Simulation summary

At the HSE06 level, KNaF2 (space group No. 166) shows a computed minimum direct band gap of 8.32 eV and a computed energy gap including spin-orbit interaction of 8.31 eV.
At the HSE06 level, Sr6Mn3RuO14 (space group No. 38) shows a largest sphere-integrated Mn moment magnitude of 2.94 μ_B, a largest sphere-integrated Ru moment magnitude of 1.51 μ_B and a largest sphere-integrated O moment magnitude of 0.15 μ_B.